Computed values

formula; method; remark; transition energy E(+1/0), standard deviation over sites [eV]; transition energy E(0/-1), standard deviation over sites [eV]; standard deviation of ε(+1/0) − E_VBM across sites [eV]; standard deviation of ε(0/-1) − E_VBM across sites [eV]
substitutional N on the O site in amorphous In-Ga-O (In:Ga = 1:5); HSE06 hybrid DFT; "a learned potential made the glass; not checked against measurements, and a related check on crystals missed; a single hole may be bound too weakly"; 0.43; 0.43; 0.39; 0.41